DFT results

Calculations on Heusler ZrRh2Sn (Fm-3m) with DFT (PBEsol) yield a density of states within about 0.2 eV of the Fermi energy of 0.938 states/eV per atom and a mean magnitude of the group velocity on the Fermi surface of 2.897 10⁵ m/s.

Calculations on MoSnS2Se2 (R3m) (at 3 GPa) with rSCAN yield a density of states within about 0.2 eV of the Fermi energy of 0.123 states/eV per atom.

With v2-sregTM, we obtain for hexagonal TaSi2 a density of states within about 0.2 eV of the Fermi energy of 0.348 states/eV per atom.

Calculations on orthorhombic CaMg3La2Ni4 (C222) (lattice fixed to that of CaMg3La2Pt4) with DFT-LDA yield a density of states within about 0.2 eV of the Fermi energy of 0.655 states/eV per atom.

With vdW-DF2, we obtain for trigonal AgAu2CuIn2 (P3m1) a density of states within about 0.2 eV of the Fermi energy of 0.268 states/eV per atom.

Calculations on rhombohedral MnCo2Al4 (R-3m) with HSE06 hybrid DFT yield a density of states within about 0.2 eV of the Fermi energy of 0.273 states/eV per atom, a spin polarization P close to the Fermi level of -35.25 % and a largest local spin magnetic moment μ_spin of 3.643 μB.

Calculations on rhombohedral EuCa6 (R-3) with r2SCAN meta-GGA (remark: doubtful: the average over energy may be far from the value at the Fermi level itself, and can even change the other way) yield a density of states within about 0.2 eV of the Fermi energy of 1.169 states/eV per atom.

Calculations on tetragonal Zr4RuCo (I422) with DFT (PBEsol) yield a density of states within about 0.2 eV of the Fermi energy of 1.032 states/eV per atom.